Calculated properties

1. a-Sc₀.₇Zr₀.₃O₁.₂N₀.₃/GaN gate stack: dielectric-dependent PBE0 (remark: a learned potential made the glass) computed Eg,ins 4.365 eV
2. a-Si₀.₉Be₀.₁O₁.₉/4H-SiC gate stack: r²SCAN (remark: a learned potential made the glass) ρ (insulator) 2.239 g cm⁻³, optical permittivity of the dielectric 2.160
3. InP/In₀.₇₅Ga₀.₂₅As₀.₈₇₅P₀.₁₂₅ heterojunction, coherently strained to (001)-oriented InP: HSE06 + SOC conduction band discontinuity ΔEc (positive if higher in the second layer) -0.372 eV, valence band discontinuity ΔEv (positive if higher in the first layer) -0.447 eV, computed bandgap of the first layer 1.384 eV, computed bandgap of the second layer 0.565 eV
4. a-Si₂Ta₂O₉/Ge gate stack: r²SCAN (remark: a learned potential made the glass; this method failed its lab check) ρ (insulator) 4.570 g cm⁻³, optical permittivity of the dielectric 2.940
5. AgZn/α-Ga₂O₃(0001) stack: r²SCAN interfacial energy 1.11 J m⁻²
6. Re/GaN(0001) stack: r²SCAN interfacial energy 2.18 J m⁻²
7. Ga₀.₃₇₅Al₀.₆₂₅Sb/Al₀.₉₃₇₅In₀.₀₆₂₅Sb heterojunction, coherently strained to (001)-oriented GaSb: HSE06 + SOC conduction band discontinuity ΔEc (positive if higher in the second layer) -0.018 eV, valence band discontinuity ΔEv (positive if higher in the first layer) 0.119 eV, computed bandgap of the first layer 1.302 eV, computed bandgap of the second layer 1.402 eV
8. P63/mmc Ti2AlC(0001) on Immm K2PtS2(011): r²SCAN+rVV10 minimum interfacial distance 2.33 Å, interfacial dipole energy 3.23 eV
9. I-42d ZnSiAs2(110) on P-4m2 Si3Ge(112) [diamond structure (110)]: r²SCAN+rVV10 with dielectric-dependent hybrid r²SCAN band edges (remark: not checked against measurements) valence band discontinuity ΔEv (positive if higher in the film) -0.40 eV, conduction band discontinuity ΔEc (positive if higher in the film) 0.57 eV
10. Im-3m Ta(110) on P-3m1 Zr5Te6(10-10): r²SCAN+rVV10 work of separation (WoS) 2.75 J m⁻², minimum interfacial distance 2.69 Å, work function of the film minus that of the substrate 0.77 eV
11. P4/mbm Mo3B2(100) on P63/mmc BN(0001): r²SCAN+rVV10 (remark: this method failed a lab check: work of separation) work of separation (WoS) 0.56 J m⁻²
12. MnGa(001)/TaRuSb(100): r²SCAN+rVV10 with HSE06 band edges (remark: this method failed a lab check: a barrier's change between two metals on one substrate) n-type SBH 0.65 eV, p-type SBH 0.59 eV
13. a-Nd₀.₆Sc₀.₄O₁.₅/GaN gate stack: r²SCAN (remark: a learned potential made the glass) ρ (insulator) 5.557 g cm⁻³, optical permittivity of the dielectric 4.064
14. NbB₂/6H-SiC(0001̄) stack: r²SCAN with HSE06 band edges (remark: this method failed its lab check) n-type SBH 0.40 eV, p-type SBH 2.51 eV
15. Fm-3m CaO(100) on Pmc21 ScAlN2(010) [wurtzite (10-10)]: r²SCAN+rVV10 with HSE06 band edges valence band discontinuity ΔEv (positive if higher in the film) -1.39 eV, conduction band discontinuity ΔEc (positive if higher in the film) -0.29 eV
16. CaZr0.25Ti0.75O3/KSbO3 on SrTiO3(001): a dielectric-dependent hybrid + SOC valence band discontinuity ΔEv (positive if higher in the first layer) 0.441 eV, computed bandgap of the first layer 4.059 eV, computed bandgap of the second layer 1.436 eV
17. Pnma IrSi(010) on I-42d ZnSnP2(101): r²SCAN+rVV10 minimum interfacial distance 2.20 Å, interfacial dipole energy 0.68 eV
18. Ca/4H-SiC(0001) stack: r²SCAN interfacial energy 1.16 J m⁻²
19. amorphous AlYO3 on GaAs: r²SCAN with hybrid band edges (remark: a learned potential made the glass; this method failed its lab check) conduction band offset (barrier for electrons) 2.01 eV, valence band offset (barrier for holes) 3.177 eV
20. WSi₂/In₂AsP(001) stack: r²SCAN with HSE06 band edges (remark: this method failed a lab check: a barrier's change between two contacts on one III–V crystal; this method failed a lab check: a barrier's change between two nitrides or other such compounds on Si or Ge) n-type SBH 0.01 eV, p-type SBH 0.74 eV
21. MoO₃(100) covered by HfB₁₂(111): r²SCAN+rVV10 (remark: this method failed a lab check: work of separation) work of separation (WoS) 1.53 J m⁻²
22. 1L-WSe₂/1L-TiNBr: r²SCAN+rVV10 (remark: unreliable, as it has next to no gap) binding energy per unit area 13.51 meV/Å^2, separation between the two sheets 3.523 Å, interface dipole potential step -0.049 eV
23. SrTi0.5Zr0.5O3/LaScO3 heterojunction, coherently strained to (001)-oriented SrTi0.5Zr0.5O3: a dielectric-dependent hybrid + SOC valence band discontinuity ΔEv (positive if higher in the first layer) -0.155 eV, computed bandgap of the first layer 4.598 eV, computed bandgap of the second layer 6.190 eV
24. HfPdSn(110)/trigonal Si₃N₄(101̄0): r²SCAN+rVV10 with HSE06 band edges valence band discontinuity ΔEv (positive if higher in the film) 1.74 eV, conduction band discontinuity ΔEc (positive if higher in the film) -3.82 eV
25. TiO₂(101) (I4₁/amd) covered by NiGe(101): r²SCAN+rVV10 (remark: this method failed a lab check: work of separation) work of separation (WoS) 0.85 J m⁻²
26. TiRe/ZnTe(110) stack: r²SCAN interfacial energy 0.43 J m⁻²
27. NdSe₂(100) covered by MgPd(100): r²SCAN+rVV10 (remark: this method failed a lab check: work of separation) work of separation (WoS) 1.64 J m⁻²
28. CaF₂(110)/BaB₂Se₆(001): r²SCAN+rVV10 with HSE06 band edges valence band discontinuity ΔEv (positive if higher in the film) -5.27 eV, conduction band discontinuity ΔEc (positive if higher in the film) 1.64 eV
29. Cu(111) on a HfO₂(001) (tetragonal zirconia structure) substrate: r²SCAN+rVV10 (remark: this method failed a lab check: a work of adhesion's change between two substrates) interfacial cleavage energy 0.85 J m⁻², work of adhesion Wad (at most 2γ_metal) 0.85 J m⁻², equilibrium contact angle 123 deg
30. GaSb0.25As0.75/AlSb0.1875As0.8125 heterojunction, coherently strained to (001)-oriented GaSb0.25As0.75: HSE06 + SOC conduction band discontinuity ΔEc (positive if higher in the second layer) 0.222 eV, valence band discontinuity ΔEv (positive if higher in the first layer) 0.556 eV, computed bandgap of the first layer 0.863 eV, computed bandgap of the second layer 1.640 eV
31. tetragonal ZrO₂(001)/LaOF(001): r²SCAN+rVV10 with HSE06 band edges valence band discontinuity ΔEv (positive if higher in the film) -0.90 eV, conduction band discontinuity ΔEc (positive if higher in the film) -1.60 eV
32. a-ZrO₂ with a crystalline TaW overlayer, interfacial oxygen 2 nm⁻²: r²SCAN with HSE06 band edges (remark: a learned potential made the glass; doubtful) p-type SBH 4.003 eV